DFT results

## gaseous WF3Cl⁻, doublet, anion of: chlorotrifluorotungsten
ωB97X-D3(BJ) results
widest angle at tungsten between two W–F bonds: 179 °